Computed values

1. (001)-oriented Sc5GeS4 surface (#87), 10.4 Å slab: r²SCAN mean nearest-neighbour (NN) spacing 2.557 Å, z_max − z_min of the slab's atomic positions 8.490 Å, shortest nearest-neighbor distance 2.481 Å
2. LaIr2B2N (I4/mmm), P substituting for N, 1 in 5: r²SCAN near-Fermi-level density of states (DOS, window half-width ≈ 0.4 eV) 0.146 states/eV per atom
3. (110)-oriented Hf2MnIn surface (#123), 4.4 Å slab: r²SCAN near-Fermi-level density of states (DOS, window half-width ≈ 0.2 eV) 0.714 states/eV per atom
4. UFe2P2 (#139), Co_Fe, site fraction 1/10: r²SCAN (remark: doubtful) near-Fermi-level density of states (DOS, window half-width ≈ 0.4 eV) 0.655 states/eV per atom, DOS spin polarization near EF -39.84 %, total spin moment per cell 4.76 μ_B, max. atomic spin moment ms 2.150 μ_B
5. BaCaPb (#129): evGW0@r²SCAN calculated E_gap 0.73 eV
6. Pd14BiPbAs4 (#65): MACE-MPA-0 (machine-learned potential) enthalpy of formation -0.34 eV atom⁻¹
7. Ruddlesden-Popper Ba2SnO4 (I4/mmm), Rh substituting for Sn, 1 in 5: BLYP total spin moment per cell 1 μ_B, max. atomic spin moment ms 0.566 μ_B
8. HfS2Cl2 (#12), two-dimensional (2D) nanosheet, 2-layer-thick film: optB86b-vdW E_vac − E_VBM 6.18 eV
9. HgZnSe2 (I-42d), (110) surface, 6.3 Å film: N12-SX calculated smallest direct gap 2.071 eV
10. La3TiPd12 (#123): WC near-Fermi-level density of states (DOS, window half-width ≈ 0.4 eV) 0.306 states/eV per atom
11. Ga4Se3S (#31), Va_Se^× (site 2 of 3), 32-atom host supercell, chemical potentials taken from the elemental phases: MACE-MPA-0+D3(BJ) (machine-learned potential) energy of formation 2.77 eV
12. (110)-oriented Ti2WAl surface (#225), 4.5 Å slab: HSE12 calculated E_gap 0.00 eV
13. (100)-oriented Ta4MoC4 surface (#87), 3.5 Å slab: HSE06 E_vac − EF 4.14 eV
14. Ru4Zn2GaGe (#123), Al_Ge, site fraction 1/4: r²SCAN+D3(BJ) near-Fermi-level density of states (DOS, window half-width ≈ 0.4 eV) 0.991 states/eV per atom
15. Fr2Na3Br5 (#12), H_i^×, 30-atom supercell: LDA total spin moment per cell 1 μ_B
16. (10-10)-oriented La3NiSn surface (#194), 12.8 Å slab: r²SCAN calculated E_gap 0.00 eV
17. (010)-oriented TiSiO4 surface (#14), 8.8 Å slab: HISS electron affinity χ 4.82 eV
18. Hf2Zr2TiSe10 (#8), two-dimensional (2D) nanosheet, 2-layer-thick film: HSE06+D3 mean nearest-neighbour (NN) spacing 2.628 Å, geometric thickness (center to center of the outermost atoms) 9.492 Å, average spacing between adjacent layers 6.303 Å
19. TiGe2O6 (#21): rigid-ion Morse (force field) maximum phonon frequency at Γ (simulation cell) 1038 cm-1
20. 1T-TiTe2, Sn_Te, site fraction 1/18: r²SCAN+D3(BJ) a 3.771 Å, length of lattice vector c 6.485 Å, average distance from the dopant site to its 3 nearest neighbors 2.922 Å, per-atom volume change ΔV/V0 -1.452 %
21. RuNi4 (#87): HSE06 near-Fermi-level density of states (DOS, window half-width ≈ 0.4 eV) 0.721 states/eV per atom
22. CuGaBr4 (#82): LDA calculated largest spacing between adjacent energy levels near the Fermi level 1.730 eV, calculated electronic gap between occupied and empty levels 1.730 eV
23. RhAg3Zn4 (#123), Zn_Ag^× (14-fold site), 32-atom host supercell, chemical potentials taken from the elemental phases: PBEsol energy of formation 0.11 eV
24. La2PdCuGe2 (P-6m2), neutral Ge vacancy (next to 3 Pd), 24-atom cell: SG4 (remark: doubtful: the cell's symmetry or starting geometry may have kept it from a lower structure) near-Fermi-level density of states (DOS, window half-width ≈ 0.4 eV) 0.574 states/eV per atom
25. WMoS2Te2 (#6), As_Te (site 2 of 4), site fraction 1/8: HSE06 (remark: doubtful: it includes the strain energy of another functional's geometry) ΔE_sub 0.86 eV
26. (010)-oriented Ca3Zn surface (#62), 14.9 Å slab: r²SCAN+rVV10 E_vac − EF 2.71 eV
27. B3Si (#74), Ge_B (site 4 of 4), site fraction 1/24: PET-OMat-S (machine-learned potential) ΔE_sub 2.60 eV
28. NbMnAs (#189): HSE12s (remark: not the ground state) total magnetic moment per atom 1.29 μB/atom
29. RuOs3P2O10 (#12): MACE-MPA-0 (machine-learned potential) maximum phonon frequency at Γ (simulation cell) 923.7 cm-1, formation energy referenced to the I41/amd phases of Os2PO5 and Ru2PO5 -4.288 meV/atom
30. kesterite Cu2ZnGeS4 (I-4), P substituting for Zn, 1 in 5: LDA total spin moment per cell 1 μ_B, max. atomic spin moment ms 0.466 μ_B
31. CaMgIn (#129): r²SCAN+SOC enthalpy of formation -0.42 eV atom⁻¹
32. (110)-oriented Zr3Ag5 surface (#123), 11.8 Å slab: r²SCAN E_vac − EF 4.19 eV